Task: estimate the rVV10 result for ordered PtTeS0.25Se0.75 (Cm) (lattice parameters set to Sn4Te4SSe3 values).
Answer: calculated band gap 0.00 eV

Task: estimate the HSE12 result for NaTl-type AlLi (+1.5% equibiaxial strain in (110)) (remark: doubtful: the k-mesh, or the interpolation on it, may be too coarse).
Answer: electronic DOS in a window of about ±0.2 eV centered on the Fermi energy 0.106 states/eV per atom